| crystal | space group | case | method | workfunction [eV] |
|---|---|---|---|---|
| (11-20)-oriented V<sub>2</sub>CP MAX phase surface | P6<sub>3</sub>/mmc, #194 | film 6.1 angstroms in thickness | WC | 4.26 |
| clinocervantite (SbO<sub>2</sub>) | - | (001) surface, film 9.1 angstroms in thickness | PBEsol | 6.35 |
| (100)-oriented monoclinic WMoSi<sub>4</sub> surface | C2/m, #12 | film 11.7 angstroms in thickness | PBE | 4.56 |
| (010)-oriented monoclinic TaNbAsP surface | Pc, #7 | film 9.6 angstroms in thickness | r2SCAN | 3.97 |